Relaxed structures from a DFT study of a Ga vacancy near the interface of SiO2 on the polar faces of GaN

They can include metastable forms and reference structures, such as a clean host or a free molecule. Learned potentials proposed many of the starting structures, and made any amorphous part.

A periodic cell (Ga157H12N150O146Si66, charge +4, net moment 1 μB), relaxed in HSE06:
531
Lattice="11.0371 11.4701 0 -11.9201 11.4701 0 0.483 -0.349 25.1699" pbc="T T T"
N -9.148 8.854 0.44
N -3.014 7.219 0.507
N 2.308 8.858 0.457
N -3.441 18.639 0.515
N -6.878 11.132 0.609
N 4.553 11.105 0.601
N -2.09 4.203 0.702
N 3.237 5.759 0.746
N 0.121 6.497 0.72
N -6.057 8.025 0.688
N 5.405 8.016 0.684
N -2.521 15.652 0.713
N 5.81 16.372 0.741
N 2.795 17.21 0.708
N -0.299 17.949 0.713
N -0.769 9.573 0.829
N -10.018 11.945 0.849
N 1.441 11.941 0.847
N 0.576 14.945 0.848
N -5.675 16.367 0.773
N -1.165 21.022 0.804
N -1.14 1.231 0.907
N 1.027 3.498 0.856
N -3.755 10.366 0.854
N -1.607 12.668 0.902
N -4.723 13.413 0.909
N 6.762 13.445 0.894
N 7.742 10.341 0.988
N -7.807 14.21 0.978
N 3.671 14.198 0.961
Ga -3.463 5.454 1.25
Ga -1.226 7.748 1.246
Ga 7.199 8.474 1.248
Ga 4.064 9.343 1.222
Ga -7.383 9.364 1.208
Ga 6.274 11.642 1.243
Ga 1.461 18.541 1.248
Ga -1.636 19.195 1.222
Ga 1.875 7.075 1.266
Ga -4.272 8.56 1.315
Ga -10.401 10.096 1.296
Ga 1.024 10.1 1.305
Ga -8.187 12.368 1.344
Ga 3.253 12.369 1.337
Ga -3.898 16.875 1.261
Ga -2.49 2.463 1.424
Ga 2.777 4.019 1.446
Ga -0.35 4.761 1.355
Ga 5.002 6.216 1.396
Ga 9.567 10.921 1.411
Ga -5.156 11.596 1.38
Ga -2.939 13.901 1.433
Ga 2.326 15.479 1.42
Ga -0.783 16.214 1.354
Ga 4.562 17.694 1.359
Ga 0.599 1.735 1.486
Ga -2.022 10.9 1.485
Ga 0.116 13.184 1.486
Ga -6.04 14.665 1.533
Ga 5.427 14.693 1.519
N -3.417 5.506 3.25
N -1.225 7.783 3.243
N -7.377 9.331 3.216
N 1.468 18.525 3.243
N -1.645 19.255 3.219
N -0.329 4.736 3.32
N -6.49 6.268 3.306
N 1.903 7.057 3.261
N -4.285 8.545 3.275
N 7.211 8.512 3.265
N 4.116 9.316 3.265
N -10.44 10.082 3.272
N 1.027 10.075 3.279
N -5.167 11.603 3.346
N 6.291 11.618 3.316
N -8.236 12.378 3.335
N 3.229 12.371 3.329
N -0.771 16.201 3.321
N -3.858 16.959 3.255
N 0.599 1.698 3.417
N -2.524 2.448 3.386
N 2.782 4.008 3.385
N 5.01 6.311 3.376
Ga 7.661 10.342 3.365
N -2.058 10.851 3.414
N 9.463 10.862 3.402
N 0.137 13.156 3.413
N -2.97 13.912 3.391
N 5.423 14.674 3.438
N 2.324 15.457 3.361
N -6.052 14.681 3.453
Ga 0.117 6.536 3.899
Ga -2.971 7.274 3.927
Ga -6.057 8.061 3.911
Ga 5.464 8.095 3.942
Ga -9.109 8.82 3.91
Ga 2.339 8.821 3.925
Ga -0.741 9.546 3.936
Ga 4.526 11.097 3.923
Ga -9.994 11.86 3.949
Ga 1.453 11.854 3.948
Ga 2.784 17.247 3.934
Ga -0.298 17.99 3.883
Ga -3.376 18.715 3.863
Ga -1.143 21.002 3.899
Ga -1.173 1.205 3.981
Ga 1.01 3.502 3.985
Ga -2.102 4.264 3.95
Ga -5.16 5.019 3.961
Ga 3.223 5.798 3.961
Ga -3.843 10.323 3.96
Ga -6.929 11.09 3.951
Ga -1.635 12.641 4.014
Ga -4.73 13.376 4.005
Ga 6.751 13.395 3.966
Ga -7.834 14.162 4.003
Ga 3.633 14.165 3.984
Ga 0.56 14.947 3.985
Ga -2.537 15.703 3.953
Ga -5.598 16.475 3.987
N -3.228 18.568 5.803
N -1.192 1.182 5.943
N 1.006 3.49 5.921
N -2.112 4.243 5.907
N -5.172 5.018 5.913
N 3.259 5.806 5.917
N 0.126 6.526 5.879
N -2.974 7.278 5.894
N -6.05 8.053 5.888
N -9.11 8.821 5.881
N 2.342 8.825 5.896
N -0.739 9.553 5.894
N -3.851 10.324 5.919
N -6.939 11.095 5.92
N 4.495 11.096 5.908
N 1.421 11.847 5.91
N -10.03 11.854 5.915
N -4.757 13.39 5.945
N 6.734 13.391 5.918
N 3.629 14.169 5.945
N 0.553 14.931 5.923
N -2.548 15.704 5.915
N -5.623 16.488 5.946
N 2.794 17.231 5.886
N -0.295 17.988 5.872
N -1.141 21.008 5.872
N -1.645 12.629 5.965
N -7.85 14.175 5.958
N 5.576 8.15 6.13
Ga -2.543 2.475 6.537
Ga -0.338 4.744 6.53
Ga 1.889 7.036 6.523
Ga -1.218 7.792 6.537
Ga -2.077 10.813 6.539
Ga -2.991 13.902 6.53
Ga 5.384 14.749 6.546
Ga -0.771 16.193 6.522
Ga 1.488 18.504 6.496
Ga -1.594 19.256 6.539
Ga 0.646 1.719 6.562
Ga 2.759 4.012 6.562
Ga -3.426 5.522 6.588
Ga -6.495 6.287 6.566
Ga -4.291 8.549 6.564
Ga -7.347 9.314 6.569
Ga 3.998 9.379 6.638
Ga -10.383 10.074 6.574
Ga 0.977 10.086 6.583
Ga 9.786 10.915 6.619
Ga -5.169 11.596 6.563
Ga -8.26 12.368 6.555
Ga 3.122 12.407 6.557
Ga 0.126 13.148 6.564
Ga -6.071 14.674 6.562
Ga 2.295 15.477 6.553
Ga -3.88 16.924 6.602
Ga 4.993 6.232 6.656
Ga 6.02 11.848 6.662
N 6.594 8.837 6.777
N 6.759 8.735 8.025
N 1.907 7.037 8.447
N 1.486 18.518 8.424
N 0.584 1.654 8.51
N 2.692 3.991 8.501
N -0.354 4.704 8.47
N -3.461 5.504 8.548
N -1.232 7.792 8.49
N -4.295 8.551 8.528
N -7.364 9.312 8.541
N -2.063 10.801 8.488
N 9.42 10.791 8.452
N -5.174 11.6 8.519
N 6.267 11.637 8.511
N -8.296 12.362 8.504
N 3.173 12.377 8.5
N 0.148 13.137 8.519
N -3.018 13.904 8.458
N 8.458 13.92 8.452
N -6.091 14.69 8.508
N 5.383 14.704 8.487
N 2.259 15.482 8.493
N -0.797 16.182 8.47
N 4.537 17.742 8.528
N -1.669 19.27 8.482
N 0.551 21.552 8.547
N 4.946 6.213 8.582
N 4.044 9.333 8.569
N 0.983 10.096 8.557
N -3.918 16.958 8.557
Ga 0.127 6.512 9.01
Ga -1.665 12.622 9.015
Ga 9.812 12.678 9.025
Ga -0.241 17.958 9.006
Ga -2.121 4.233 9.131
Ga 7.644 10.395 9.051
Ga -6.945 11.125 9.13
Ga -4.776 13.397 9.137
Ga -7.889 14.183 9.073
Ga 3.587 14.207 9.071
Ga -2.54 15.625 9.138
Ga 0.951 3.451 9.2
Ga 3.149 5.736 9.214
Ga -2.984 7.283 9.2
Ga -6.026 8.026 9.209
Ga 5.283 7.968 9.203
Ga 2.25 8.785 9.183
Ga -0.765 9.537 9.22
Ga -3.822 10.333 9.165
Ga 4.469 11.14 9.176
Ga -10.021 11.861 9.241
Ga 6.708 13.472 9.153
Ga 0.524 14.917 9.197
Ga 5.81 16.466 9.247
Ga 2.775 17.238 9.181
Ga 1.896 20.262 9.15
Ga 1.431 11.868 9.251
Ga -5.688 16.413 9.293
Ga -3.182 18.506 9.304
Ga -1.16 20.987 9.256
N 0.204 6.509 10.87
N -1.702 12.646 10.884
N 9.759 12.631 10.879
N 3.532 14.224 10.946
N -0.246 17.988 10.862
N 7.702 10.324 10.973
N -7.954 14.219 10.951
N -2.144 4.195 11.06
N 3.194 5.75 11.127
N 2.348 8.789 11.115
N -3.752 10.362 11.106
N -6.964 11.144 11.107
N 4.503 11.146 11.119
N -4.813 13.419 11.078
N 6.665 13.421 11.071
N -2.582 15.671 11.067
N 2.768 17.233 11.1
N 1.916 20.269 11.09
N 0.863 3.408 11.21
N -2.988 7.263 11.169
N -6.01 8.047 11.219
N 5.462 8.048 11.166
N 0.435 14.895 11.213
N 5.758 16.418 11.249
N -3.421 18.719 11.163
N -0.707 9.478 11.256
N -10.012 11.869 11.278
N 1.473 11.876 11.292
N -5.725 16.408 11.276
N -1.153 20.941 11.257
Ga -7.36 9.336 11.487
Ga 4.093 9.338 11.499
Ga -0.4 4.836 11.616
Ga -0.83 16.306 11.614
Ga 0.407 1.552 11.72
Ga -1.153 7.583 11.685
Ga -1.961 10.902 11.683
Ga 9.51 10.893 11.659
Ga -5.134 11.617 11.7
Ga 6.339 11.619 11.651
Ga -0.034 13.033 11.73
Ga -3.015 13.863 11.664
Ga 8.461 13.888 11.672
Ga 5.255 14.591 11.743
Ga -1.561 19.053 11.744
Ga 2.685 3.97 11.807
Ga -3.478 5.449 11.775
Ga 1.857 6.985 11.815
Ga 7.24 8.613 11.831
Ga -8.185 12.509 11.751
Ga 3.281 12.532 11.777
Ga -6.224 14.559 11.752
Ga 2.258 15.467 11.794
Ga -3.93 16.874 11.807
Ga 1.445 18.468 11.786
Ga -4.222 8.615 11.887
Ga 1.065 10.036 11.949
Ga 0.654 21.505 11.94
Ga 4.881 6.242 11.974
Ga 4.459 17.738 11.968
O -0.885 6.044 13.044
O -1.332 17.547 13.047
O 10.509 11.797 13.146
O -0.956 11.826 13.167
O -7.058 13.518 13.21
O 4.423 13.511 13.203
H 2.689 3.889 13.332
H 1.63 6.932 13.324
H 2.28 15.383 13.32
H 1.18 18.405 13.291
O -5.283 11.302 13.434
O 6.25 11.281 13.378
O 8.495 13.44 13.415
O -2.979 13.47 13.422
O -3.309 5.285 13.554
O 7.461 8.954 13.596
O -3.745 16.794 13.579
O -4.082 8.943 13.668
O -10.012 9.769 13.673
O 1.48 9.783 13.677
O 4.8 6.433 13.776
O 4.332 17.865 13.779
Si -1.894 5.568 14.25
Si -2.098 12.409 14.25
Si 9.39 12.396 14.245
Si -2.325 17.06 14.27
Si 7.102 10.348 14.367
Si -4.407 10.359 14.396
O -2.972 11.118 14.702
O 8.521 11.106 14.715
Si -6.972 13.89 14.826
Si 4.512 13.886 14.822
O -1.334 4.231 14.929
O 3.134 8.066 14.916
O -5.871 15.101 14.881
O 5.608 15.096 14.873
O -1.753 15.723 14.93
O 2.67 19.52 14.918
Si -9.104 9.485 14.966
Si 2.382 9.494 14.968
O -7.922 10.607 14.963
O 3.566 10.617 14.961
Si 3.926 6.675 15.126
Si 3.471 18.131 15.126
O 2.835 5.467 15.28
O -1.868 6.81 15.278
O -8.422 14.375 15.336
O 3.063 14.361 15.342
O 2.378 16.925 15.298
O -2.3 18.299 15.298
O -0.875 1.677 15.437
O -1.346 13.157 15.458
O 0.979 3.509 15.67
O -5.366 10.245 15.705
O 6.119 10.221 15.652
O 5.007 12.644 15.709
O -6.501 12.654 15.729
O 0.54 14.955 15.673
Si -0.583 3.204 15.924
Si 2.488 4.025 15.928
Si -1.026 14.678 15.932
Si 2.046 15.478 15.937
O -4.115 5.832 16.026
Si -6.739 11.066 15.981
Si 4.76 11.06 15.969
O -4.542 17.297 16.039
Si -5.149 15.775 16.177
Si 6.325 15.779 16.167
O 1.538 9.584 16.321
O 1.075 21.06 16.311
Si -2.968 6.934 16.447
O -6.706 6.772 16.529
O 4.785 6.774 16.53
Si -3.406 18.404 16.467
O -3.286 8.511 16.663
O 8.182 8.509 16.681
O -4.022 14.758 16.707
O 7.452 14.761 16.701
O -0.976 9.853 16.857
O -1.436 21.329 16.864
O -6.306 15.909 17.303
O 5.166 15.907 17.293
O -1.138 3.343 17.45
O 2.61 4.145 17.505
Si -2.452 9.637 17.497
Si 0.49 9.588 17.524
Si 9.015 9.639 17.513
O -7.236 10.8 17.49
O 4.287 10.795 17.486
O -1.579 14.834 17.457
O 2.159 15.591 17.517
Si 0.036 21.058 17.52
O -3.361 10.961 17.68
O 8.092 10.953 17.697
Si 5.266 5.93 17.857
O -2.372 6.454 17.867
Si 4.819 17.397 17.852
O -2.805 17.927 17.884
Si -2.664 3.198 18.04
Si -3.102 14.666 18.048
O 0.543 8.163 18.31
O 0.085 19.624 18.291
O 0.893 10.791 18.546
O -10.603 10.784 18.553
O -4.884 6.413 18.681
O 6.6 6.42 18.684
O -3.335 13.279 18.816
O 8.138 13.282 18.812
Si 2.745 4.868 18.923
O 4.06 5.822 18.917
Si 2.297 16.333 18.926
O 3.61 17.288 18.91
O -2.087 9.196 19.017
O 9.387 9.204 19.035
Si -7.029 11.283 19.022
Si 4.449 11.286 19.023
Si -3.901 11.779 18.986
Si 7.569 11.788 19
O -3.125 4.349 19.089
Si -3.352 5.956 19.061
O -5.49 11.738 19.142
O -3.569 15.819 19.097
Si -3.793 17.424 19.07
O 1.46 5.798 19.23
O 5.984 11.746 19.174
O 1.008 17.263 19.23
O -7.921 12.612 19.291
O 3.548 12.611 19.276
Si 0.993 7.297 19.606
Si 0.545 18.769 19.59
O 2.912 3.644 19.94
O -7.435 10.035 20
O 4.032 10.039 20.001
O 2.474 15.116 19.953
Si -10.723 11.325 20.08
Si 0.75 11.33 20.072
O 1.821 19.516 20.236
O 1.651 1.393 20.293
O 2.264 8.041 20.272
O -3.321 11.082 20.335
O 1.205 12.868 20.288
Si -8.789 13.561 20.282
Si 2.686 13.559 20.278
Si -2.045 10.102 20.364
Si 9.432 10.112 20.381
O 8.164 11.101 20.351
O -2.884 6.608 20.454
O -0.777 11.088 20.517
O 10.71 11.082 20.547
O -3.331 18.084 20.463
O -0.7 18.64 20.646
O -0.251 7.141 20.653
Si -8.596 9.369 20.923
Si 2.874 9.379 20.936
O -9.773 10.466 21.059
O 1.695 10.473 21.061
Si -1.718 7.363 21.284
Si -2.165 18.849 21.281
O -2.02 8.944 21.478
O -2.492 20.426 21.502
O -7.961 13.674 21.668
O 3.517 13.651 21.665
O -6.555 11.536 22.34
O 4.967 11.537 22.315
O -8.217 8.921 22.45
O 3.264 8.964 22.476
O -1.818 6.759 22.818
Si -7.081 12.97 22.798
Si 4.4 12.954 22.795
O -2.261 18.242 22.813
O 5.766 8.941 23.387
O -5.747 8.973 23.423
O 4.943 4.513 23.526
O -0.404 4.584 23.547
O 1.158 7.633 23.515
O 4.503 15.977 23.477
O 0.705 19.122 23.535
O -1.712 2.23 23.638
O -3.106 4.422 23.644
O 2.338 5.019 23.613
O -5.874 13.737 23.579
O -2.143 13.719 23.624
O 5.588 13.726 23.596
O -0.85 16.079 23.556
O 1.908 16.507 23.557
O 1.131 1.168 23.734
O -4.499 6.57 23.657
O 6.967 6.554 23.655
Ga 5.55 10.665 23.748
O 0.685 12.66 23.745
O -3.535 15.945 23.696
O 4.255 6.93 23.818
O -3.166 8.643 23.845
Si 2.304 8.701 23.772
Ga -5.862 10.715 23.767
O -1.562 10.655 23.845
O -4.122 11.24 23.834
O 3.837 18.4 23.814
Si 1.889 20.164 23.765
Ga 0.773 5.894 23.917
Si -2.945 7.06 23.931
O -9.792 10.194 23.89
O 1.635 10.186 23.898
O 9.881 10.657 23.926
O 3.277 12.459 23.939
Ga 6.169 15.495 23.943
Ga 0.353 17.367 23.907
Si -3.387 18.462 23.934
Si -1.681 3.777 24.042
O 8.313 8.601 23.959
O 7.293 11.181 24.016
O -8.207 12.523 23.956
Ga -5.305 15.487 23.966
Ga -0.61 0.91 24.082
Si 3.784 5.393 24.11
Si 5.729 7.547 24.071
Si -5.732 7.569 24.084
Ga -1.067 12.371 24.083
Si -2.11 15.251 24.057
Si 3.354 16.864 24.075
Si 8.438 10.136 24.333
Si -3.029 10.175 24.252
Si -9.581 11.748 24.251
Si 1.872 11.74 24.25
H 1.533 3.108 25.004
H -0.343 9.35 24.984
H 7.219 13.108 25.039
H 1.066 14.541 24.995
H -0.709 20.774 24.956
H -4.273 13.028 25.054
H -7.243 13.882 25.132
H 4.25 13.868 25.116
